{"formula": "isolated slab with 4 metal-atom layers built from bulk P42/nmc Hf0.5Zr0.5O2 in the (001) orientation", "case": "indexed on a 3.6 × 3.6 × 5.2 Å cell, Hf and Zr in alternate planes, with 2 × (O replaced by 2 F) on each face per 26 Å² cell", "xc": "r2SCAN+rVV10", "remark": "not checked against measurements; the film left that phase as it relaxed, and what it became depends on the search", "mean bond length of O bound to 3 cations (at the surface) [Å]": 2.09, "mean Bader charge of O bound to 3 cations (at the surface) [e]": -1.32}